First-principles data

compound	symmetry	theory	result
FeNiIr2	I4/mmm	DFT-r2SCAN	principal EFG component V<sub>zz</sub> at the Ir site 10.8 ×10²¹ V/m²; asymmetry parameter η of the Ir EFG tensor 0.22; Ir quadrupolar coupling magnitude 213 MHz; Ir NQR frequency ν<sub>NQR</sub> (highest line) 107 MHz
OsAgCl<sub>2</sub>F<sub>6</sub>	Cmmm	r²SCAN+rVV10	principal EFG component V<sub>zz</sub> at the Os site 7.35 ×10²¹ V/m²; asymmetry parameter η of the Os EFG tensor 0.93; Os quadrupolar coupling magnitude 153 MHz; Os NQR frequency ν<sub>NQR</sub> (highest line) 86.8 MHz
Pt<sub>6</sub>Fe<sub>2</sub>B	Fm-3m	DFT-r2SCAN	principal EFG component V<sub>zz</sub> at the Pt site -8.40 ×10²¹ V/m²; asymmetry parameter η of the Pt EFG tensor 0.14
Li3TiPt4	I4/mmm	DFT-r2SCAN	principal EFG component V<sub>zz</sub> at the Pt site -6.83 ×10²¹ V/m²; asymmetry parameter η of the Pt EFG tensor 0.53
Y3MgIr2	P4/mmm	DFT-r2SCAN	principal EFG component V<sub>zz</sub> at the Ir site -5.07 ×10²¹ V/m²; asymmetry parameter η of the Ir EFG tensor 0.00
NiCaSrBa<sub>2</sub>	P4/mmm	DFT-r2SCAN	principal EFG component V<sub>zz</sub> at the Ba site -6.03 ×10²¹ V/m²; asymmetry parameter η of the Ba EFG tensor 0.92; Ba quadrupolar coupling magnitude 34.4 MHz; Ba NQR frequency ν<sub>NQR</sub> (highest line) 19.5 MHz; principal EFG component V<sub>zz</sub> at the Sr site 1.07 ×10²¹ V/m²; asymmetry parameter η of the Sr EFG tensor 0.00
BiPtPd<sub>6</sub>	P4/mmm	DFT-r2SCAN	principal EFG component V<sub>zz</sub> at the Pt site -0.40 ×10²¹ V/m²; asymmetry parameter η of the Pt EFG tensor 0.00
AuCuPd<sub>2</sub>Sc<sub>4</sub>	R-3m	DFT-r2SCAN	principal EFG component V<sub>zz</sub> at the Au site -1.58 ×10²¹ V/m²; asymmetry parameter η of the Au EFG tensor 0.00; Au quadrupolar coupling magnitude 20.8 MHz; Au NQR frequency ν<sub>NQR</sub> (highest line) 10.4 MHz
Al<sub>2</sub>Pt<sub>2</sub>HfMg	P-3m1	DFT-r2SCAN	principal EFG component V<sub>zz</sub> at the Hf site -6.97 ×10²¹ V/m²
Al<sub>4</sub>AuNi<sub>2</sub>Co	R-3m	DFT-r2SCAN	principal EFG component V<sub>zz</sub> at the Co site -0.12 ×10²¹ V/m²; Co quadrupolar coupling magnitude 1.25 MHz; Co NQR frequency ν<sub>NQR</sub> (highest line) 0.268 MHz
NiPtAl2	P4/mmm	DFT-r2SCAN	principal EFG component V<sub>zz</sub> at the Pt site 12.4 ×10²¹ V/m²; asymmetry parameter η of the Pt EFG tensor 0.00
Zn<sub>5</sub>AuSc<sub>6</sub>	Cmmm	DFT-r2SCAN	principal EFG component V<sub>zz</sub> at the Au site 3.26 ×10²¹ V/m²; asymmetry parameter η of the Au EFG tensor 0.01; Au quadrupolar coupling magnitude 43.1 MHz; Au NQR frequency ν<sub>NQR</sub> (highest line) 21.5 MHz
TmAu3Al7	R-3c	DFT-r2SCAN	principal EFG component V<sub>zz</sub> at the Au site -5.97 ×10²¹ V/m²; asymmetry parameter η of the Au EFG tensor 0.83; Au quadrupolar coupling magnitude 78.9 MHz; Au NQR frequency ν<sub>NQR</sub> (highest line) 43.8 MHz
In<sub>2</sub>AgIr<sub>2</sub>La<sub>5</sub>	P4/mbm	DFT-r2SCAN	principal EFG component V<sub>zz</sub> at the Ir site -30.7 ×10²¹ V/m²; asymmetry parameter η of the Ir EFG tensor 0.23; Ir quadrupolar coupling magnitude 605 MHz; Ir NQR frequency ν<sub>NQR</sub> (highest line) 305 MHz
La4IrS3	I4/mmm	r²SCAN+rVV10	principal EFG component V<sub>zz</sub> at the Ir site 45.8 ×10²¹ V/m²; asymmetry parameter η of the Ir EFG tensor 0.00; Ir quadrupolar coupling magnitude 903 MHz; Ir NQR frequency ν<sub>NQR</sub> (highest line) 452 MHz
CuIrSc<sub>3</sub>	Cmcm	DFT-r2SCAN	principal EFG component V<sub>zz</sub> at the Ir site 0.77 ×10²¹ V/m²; asymmetry parameter η of the Ir EFG tensor 0.45; Ir quadrupolar coupling magnitude 15.1 MHz; Ir NQR frequency ν<sub>NQR</sub> (highest line) 7.83 MHz
PtRhV<sub>2</sub>	P4/mmm	DFT-r2SCAN	principal EFG component V<sub>zz</sub> at the Pt site 4.31 ×10²¹ V/m²; asymmetry parameter η of the Pt EFG tensor 0.00
PdIrRhTa	Pmmm	DFT-r2SCAN	principal EFG component V<sub>zz</sub> at the Ir site 8.00 ×10²¹ V/m²; asymmetry parameter η of the Ir EFG tensor 0.84; Ir quadrupolar coupling magnitude 158 MHz; Ir NQR frequency ν<sub>NQR</sub> (highest line) 87.7 MHz; asymmetry parameter η of the Pd EFG tensor 0.06
RbAuS<sub>2</sub>O<sub>8</sub>	P-1	DFT-r2SCAN	principal EFG component V<sub>zz</sub> at the Au site 7.70 ×10²¹ V/m²; asymmetry parameter η of the Au EFG tensor 0.38
BiPtBaSb	Cmcm	r²SCAN+rVV10	principal EFG component V<sub>zz</sub> at the Pt site -6.28 ×10²¹ V/m²; asymmetry parameter η of the Pt EFG tensor 0.76
CuPt<sub>5</sub>Pd<sub>2</sub>	I4/mmm	DFT-r2SCAN	principal EFG component V<sub>zz</sub> at the Pd site -0.01 ×10²¹ V/m²
IrRuTe<sub>4</sub>	P2/m	DFT-r2SCAN	principal EFG component V<sub>zz</sub> at the Ir site -9.94 ×10²¹ V/m²; asymmetry parameter η of the Ir EFG tensor 0.62
Zn<sub>2</sub>Ir<sub>2</sub>V	Cmmm	DFT-r2SCAN	principal EFG component V<sub>zz</sub> at the Ir site 15.6 ×10²¹ V/m²; asymmetry parameter η of the Ir EFG tensor 0.36
TiV2Pt	Ama2	DFT-r2SCAN	principal EFG component V<sub>zz</sub> at the Pt site 1.61 ×10²¹ V/m²; asymmetry parameter η of the Pt EFG tensor 0.35